First-principles data

| formula | symmetry | case | theory | work function [eV] |
|---|---|---|---|---|
| Ba<sub>6</sub>PdCu | P-31c | (0001) surface, terminated by Cu over 3 Ba | DFT-r2SCAN | 2.9 |
| Sr<sub>5</sub>Ge<sub>3</sub> | I4/mcm | (001) surface, terminated by a half-occupied layer of Ge over 2 Sr | DFT-r2SCAN | 3.5 |
| ZrPdSi | Pnma | (210) surface, ending in Si over Zr | DFT-r2SCAN | 4.3 |
| B2 ZrPd | Pm-3m | (100) surface, ending in Pd over Zr | DFT-r2SCAN | 4.5 |
| Ag<sub>2</sub>HgSnSe<sub>2</sub>S<sub>2</sub> | Fmm2 | (010) surface, terminated by Ag<sub>2</sub>Se<sub>2</sub> over HgSnS<sub>2</sub> | r²SCAN+rVV10 | 5.7 |
| TiFeSi | Amm2 | (102) surface, terminated by 2 Si over 2 Ti | DFT-r2SCAN | 4.6 |
| plutonium hexaboride | Pm-3m | (111) surface, terminated by 3 B over Pu | DFT-r2SCAN | 4.2 |
| Co<sub>2</sub>Ir | Cm | (20-1) surface, terminated by CoIr<sub>2</sub> over 3 Co | DFT-r2SCAN | 5.2 |